Simulation summary

HSE06 on r2SCAN+rVV10 geometries run on Zn-Hf codoped zincblende GaN with 8.33% and 8.33% of the cations replaced, respectively, stress-free, one quasi-random Ga40Zn4Hf4N48 cell (remark: not checked against measurements) finished: valence band top measured from that of the wurtzite phase, using anion alignment = 0.15 eV, CBM relative to wurtzite CBM (aligned at the anions) = -0.16 eV
CCSD(T)//ωB97X-D3(BJ) run on the gas-phase dissociative ionization e⁻ + SrCl → Sr⁺ + Cl + 2 e⁻ (remark: not checked against measurements) finished: reaction threshold energy from thermochemistry at 0 K = 9.84 eV